{"formula": "HgIn4P4Se", "sg": "R3m", "xc": "HISS", "CBM effective mass [m_0]": 0.09}
{"formula": "Ga3P2As", "sg": "P3m1", "xc": "MACE-MPA-0+D3(BJ) (machine-learned potential)", "atomic volume [A^3/atom]": 21.1}